TiSiC2 [P63mc, hexagonal], In on the Si site, 1 in 8 by r2SCAN+rVV10 (remark: doubtful: it includes the strain energy of another functional's geometry) -> ΔE_sub 3.28 eV
Fe3Ge [Pm-3m, cubic], Si on the Fe site, 1 in 24 by r²SCAN -> D(E) averaged from about 0.4 eV below to about 0.4 eV above EF 0.587 states/eV per atom, spin polarization near the Fermi level -27.84 %, net spin magnetisation per cell 54.39 μ_B, highest spin magnetic moment among all atomic sites 2.717 μ_B